CrWTa4 (space group P4/mmm) by HSE06 -> calculated band gap 0.00 eV